formula  system  method  remark  IR intensity per cell with the field normal to the surface [km/mol]
hydroxylated α-cristobalite SiO2(101) (single silanols, 4.9 OH/nm²)  band of the bend of OH bonded to Si (mixed with the Si-O stretch of OH bonded to Si; motion of the slab's own bonds; the lower in wavenumber of 2 such; 4 modes per cell) at the reacting site before the step O-MoOCl3* + H2O → O-MoOCl2(OH)* + HCl (earlier: MoOCl4 binds at O-H and loses Cl as HCl), lateral cell size 1.6 nm²  rev-vdW-DF2  not checked against measurements  120